Computed values

rev-vdW-DF2 gives a sheet of SnWMoS6 (Cm) (1 layer) (remark: doubtful: it includes the strain energy of another functional's geometry) a formation enthalpy of -0.54 eV atom⁻¹.
r2SCAN predicts that boron on the carbon site in AlNbCN (P3m1) (1 in 9) has an energy of substitution of 0.86 eV.
r2SCAN gives Pd11PtAl4 (Amm2) (remark: doubtful: it includes the strain energy of another functional's geometry) a ΔH_mix relative to Pt3Al (P4/mbm) and Pd3Al (P4/mbm) of -4.270 meV/atom.
r²SCAN+D4 predicts that a neutral phosphorus monovacancy (site 6 of 8) in ordered In0.25Ga0.625Al0.125P (P3m1) (48-atom cell, from the pure elements) (remark: doubtful: it includes the strain energy of another functional's geometry) has an energy of formation of 3.66 eV.
r2SCAN predicts that Mn substituting for Au in Na3AuO2 (P42/mnm) (1 in 8) has an energy of substitution of -0.97 eV.
SCAN+rVV10 gives a (11-20)-oriented surface of ordered LiBa0.5Ca0.5P (P-3m1) (6.6 Å film) an E_vac − E_CBM of 2.38 eV.
HSE06 predicts that a (10-11)-oriented surface of Nb3W2Mo2 (R-3m) (3.8 Å film) has a calculated VBM–CBM gap of 0.00 eV.
LDA predicts that a (010)-oriented surface of TaMn2B4 (Immm) (7.8 Å film) has a D(E) averaged from about 0.2 eV below to about 0.2 eV above EF of 0.543 states/eV per atom, a spin polarisation near the Fermi level of -8.87 % and a highest spin magnetic moment among all atomic sites of 2.401 Bohr magnetons.
r2SCAN gives HfTi2C2N (P3m1) a length of lattice vector a of 3.123 angstrom, a cell parameter along the c axis of 7.613 angstrom, a calculated density of 8.062 g/cm3, a mean NN distance of 2.186 angstrom and a shortest nearest-neighbor distance of 2.139 angstrom.
evGW0@r²SCAN predicts that antimony on the magnesium site in calcium titanate-type magnesium aluminate (1 in 10) (remark: doubtful) has a calculated largest energy gap near the Fermi level of 3.038 eV.
HSE06 predicts that a (100)-oriented surface of ordered Mg0.5Cd0.5S (Pna21) (7.1 Å film) has an E_vac − E_CBM of 3.46 eV.
PET-OMat-S (machine-learned potential) predicts that ordered PtSe0.5S0.5 (P42) has a volume of 18.9 Å^3/atom.
revTPSS gives IrPd3Ge2Si2 (Pm) (remark: doubtful: it includes the strain energy of another functional's geometry) a formation enthalpy of -0.56 eV atom⁻¹.
PBEsol predicts that zinc on the platinum site in Nb2Mn3Pt (R-3m) (1 in 4) has an energy of substitution of 0.98 eV.
v2-sregTM predicts that carbon on the nitrogen site in Ca8PN4 (F-43m) (6.25% C) (remark: doubtful: the average over energy may be far from the value at the Fermi level itself, and can even change the other way) has a D(E) averaged from about 0.4 eV below to about 0.4 eV above EF of 0.257 states/eV per atom.
rVV10 predicts that a 2D sheet of ordered Hf0.6Ti0.4S0.8Se1.2 (Cm) (1 layer) has a formation enthalpy of -1.25 eV atom⁻¹.